Computed values

r2SCAN meta-GGA run on SrNiPt2Al2 (Cmmm, no. 65) finished: volumetric mass density = 9.45 g/cc, ΔE vs. competing phases = 28 meV per atom, cohesive energy = 5.07 eV atom⁻¹, DOS at E_F = 0.28 per eV per atom
HSE06 hybrid DFT run on Rb3Cu3Sb2 (R-3m, no. 166), no spin finished: volumetric mass density = 4.44 g/cc
r2SCAN+rVV10 run on PbSb2Te4 (R-3m, no. 166) finished: volumetric mass density = 6.92 g/cc, ΔE vs. competing phases = -4 meV per atom, cohesive energy = 2.88 eV atom⁻¹
r2SCAN+rVV10 run on chalcopyrite cadmium tin diarsenide finished: volumetric mass density = 5.66 g/cc, ΔE vs. competing phases = -53 meV per atom, cohesive energy = 2.91 eV atom⁻¹; vs measured: density 5.72 g/cm³ (chalcopyrite)
r2SCAN meta-GGA run on CsLiPbGeO4 (Cmc2_1, no. 36) finished: volumetric mass density = 5.51 g/cc, ΔE vs. competing phases = 43 meV per atom, cohesive energy = 4.33 eV atom⁻¹
r2SCAN meta-GGA run on Mg4Pt5ZnGe5 (I-4m2, no. 119) finished: volumetric mass density = 9.16 g/cc, ΔE vs. competing phases = 36 meV per atom, cohesive energy = 4.31 eV atom⁻¹, DOS at E_F = 0.42 per eV per atom
r2SCAN+rVV10 run on BiSeCl (Pnma) finished: volumetric mass density = 5.83 g/cc, cohesive energy = 2.98 eV atom⁻¹
r2SCAN meta-GGA run on olivine-type sodium lutetium germanate finished: volumetric mass density = 5.96 g/cc, ΔE vs. competing phases = -34 meV per atom, cohesive energy = 5.62 eV atom⁻¹
r2SCAN+rVV10 run on CsK2BP2 (I4/mmm, no. 139) finished: volumetric mass density = 2.34 g/cc, ΔE vs. competing phases = 65 meV per atom, cohesive energy = 3.16 eV atom⁻¹
r2SCAN+rVV10 run on PbTeO3 (P41) finished: volumetric mass density = 7.63 g/cc, ΔE vs. competing phases = -13 meV per atom, cohesive energy = 4.10 eV atom⁻¹; vs measured: PbTeO3 (plumbotellurite, α, orthorhombic): density 7.2 g/cm³
r2SCAN meta-GGA run on LaInTe2 (R-3m) finished: volumetric mass density = 5.64 g/cc, ΔE vs. competing phases = 77 meV per atom, cohesive energy = 3.96 eV atom⁻¹
r2SCAN+rVV10 run on KLiBe2F6 (P-1, no. 2) finished: volumetric mass density = 1.70 g/cc, cohesive energy = 4.91 eV atom⁻¹
r2SCAN+rVV10 run on GaGeTe (R-3m) finished: volumetric mass density = 5.40 g/cc, ΔE vs. competing phases = -3 meV per atom, cohesive energy = 3.48 eV atom⁻¹; vs measured: density 5.46 g/cm³ (rhombohedral, calculated from lattice parameters, X-ray)
rev-vdW-DF2 run on PbSe (Cmcm) finished: volumetric mass density = 8.26 g/cc, ΔE vs. competing phases = 47 meV per atom; vs measured: PbSe (rock salt, Fm-3m): density 8.3 g/cm³ (300 K)
r2SCAN+rVV10 run on Sr2Mg2SbAs3 (Imm2, no. 44) finished: volumetric mass density = 4.59 g/cc, ΔE vs. competing phases = 59 meV per atom, cohesive energy = 3.44 eV atom⁻¹, DOS at E_F = 0.05 per eV per atom
r2SCAN+rVV10 run on sulvanite Cu3NbS4 (P-43m) finished: volumetric mass density = 4.25 g/cc, ΔE vs. competing phases = -28 meV per atom, cohesive energy = 4.62 eV atom⁻¹